Calculated properties

| compound | symmetry | method | remark | energy of mixing from GeO2 and GeSe2 in the P41212 structure [meV/atom] |
|---|---|---|---|---|
| Ge4Se5O3 | P1 | DFT (r2SCAN) | doubtful: the cell and its end members may not have kept one structure | 81.36 |